Nb<sub>3</sub>Ru<sub>2</sub>Cu (P4/mmm); rev-vdW-DF2 (remark: doubtful: it includes the strain energy of another functional's geometry); ΔE<sub>f</sub>: -0.06 eV per atom
BeCdSe<sub>2</sub> (Pmn2<sub>1</sub>); PBEsol; wavenumber of the lowest-lying optical phonon at the Brillouin zone centre (negative if imaginary): 38.27 cm^-1; average high-frequency dielectric constant: 7.013; zero-frequency electronic refractive index (directional average): 2.648